First-principles data

Formula & Symmetry & Theory & Result \\
\hline
orthorhombic CaNiSn2 & Cmcm & r²SCAN & CIE L* 76; a* coordinate in CIELAB color space 3; b* (CIELAB color) -2; CIELAB chroma 3 \\
monoclinic BaSc2O4 & C2/c & r²SCAN & C44 36.8 GPa; C55 62.0 GPa; C66 84.3 GPa; C15 -4.8 GPa; C25 -4.1 GPa; C35 -1.4 GPa \\